When Zr8Co2N (space group C2/m) (+1.2% uniaxial strain along [010]) is calculated with r2SCAN, the elastic strain energy is 1.223 meV per atom and the uniaxial stress σ (positive in tension) is 1.862 GPa.
We ran PBEsol on Pd5Pt2Fe2Mn (space group #99) (-0.8% isotropic strain within the (001) plane) (remark: doubtful) and found that its elastic strain energy is 1.509 meV per atom.